Computed values

At the HISS level, ZrSn2S5Se in P3m1 shows a calculated band gap of 1.7 eV.
At the HSE level, α-AlNaO$_{2}$ in R$\bar{3}$m, #166 shows a calculated band gap of 6.9 eV.
At the HSE level, orthorhombic AuInNiPd in Pmmm, #47 (-3% (001) biaxial strain, out-of-plane dimension fixed) shows a calculated band gap of 0.0 eV.
At the HSE level, tetragonal As$_{4}$BeCdSi$_{2}$ in I$\bar{4}$, #82 (-2.25% uniaxial deformation along [001]) shows a calculated band gap of 1.8 eV.
At the DFT-LDA level, trigonal Nb$_{3}$S$_{7}$SeSn in P3m1, #156 shows a calculated band gap of 0.0 eV.
According to DFT-LDA, CdB2SiO6 in R-3 (on the lattice of CdB2GeO6) has a calculated band gap of 3.6 eV.
At the SCAN level, orthorhombic CClN in Pmmn, #59 (P = 3 GPa) shows a calculated band gap of 5.7 eV.
At the WC level, rhombohedral B$_{2}$V in R$\bar{3}$m, #166 shows a calculated band gap of 0.0 eV. Experimentally, B2V (P6/mmm) has a band gap of 0 eV (a metal, no gap).
According to HISS, monoclinic AlCHf$_{2}$ in C2/m, #12 has a calculated band gap of 0.0 eV.
According to GGA-PBEsol, monoclinic Ga$_{2}$O$_{3}$ ((100)-plane biaxial strain: +1.2%) has a calculated band gap of 2.1 eV. Experiment gives unstrained Ga2O3 (C2/m) a band gap of 4.9 eV (direct).
According to HSE, tetragonal AlTi$_{2}$W in P4$_{2}$/mmc, #131 (at the lattice parameters of WMo$_{2}$Al) has a calculated band gap of 0.0 eV.
According to HSE03, orthorhombic Ga$_{2}$Ru in Fddd, #70 (P = 9 GPa) has a calculated band gap of 0.5 eV. Experimentally, Ga2Ru (Fddd) at ambient pressure has a band gap of 0.42 eV (thermal gap).
At the DD-r2SCANH+SOC level, MgLa2SiO6 in I4/m (-2.4% biaxial strain in the (001) plane) shows a calculated band gap of 5.4 eV.
At the LC-ωPBE level, Pb3SeTe2 in Immm (-1% biaxial strain in the (001) plane) shows a calculated band gap of 4.2 eV.
According to HSE, rhombohedral Al$_{2}$GaN$_{5}$Sc$_{2}$ in R3m, #160 (at the lattice parameters of Sc$_{2}$InAl$_{2}$N$_{5}$) has a calculated band gap of 1.8 eV.
According to GGA-PBEsol, orthorhombic O$_{8}$Pb$_{3}$Si in Cmmm, #65 (at the lattice parameters of Sn$_{3}$SiO$_{8}$) (remark: doubtful: two programs disagree under PBEsol) has a calculated band gap of 0.0 eV.